crystal & symmetry & case & functional & remark & result \\
\hline
MoC & P-6m2 & Pd migration by the vacancy mechanism, on Mo's site, paired with a vacancy of Mo & r2SCAN & - & Bader charge on Pd at the saddle point 0.25 e; local magnetic moment on Pd in the transition state 0 Bohr magnetons; defect relaxation volume in the saddle-point configuration 1.4 Å^3; minimum Pd-C distance at the transition state 2.24 angstrom; minimum Pd-Mo distance at the transition state 2.82 angstrom \\
Pd on Ru's site in amorphous Ru72B28 & - & mean over sites & r2SCAN & a learned potential made the glass & Bader partial charge of palladium -0.24 e; Pd Bader volume 13.9 Å^3; local magnetic moment of Pd 0 Bohr magnetons; separation of the palladium atom from its closest neighbor 2.18 angstrom \\